First-principles data

Calculations on tetragonal (P42/nmc) HfO2 (clamped to the polar phase's (101) plane at -2% biaxial strain, in its own lowest orientation) with GGA-PBEsol (remark: the same calculation in r2SCAN+rVV10 missed its lab check) yield a relative energy with respect to the ferroelectric Pca2_1 film of 76.3 meV per formula unit.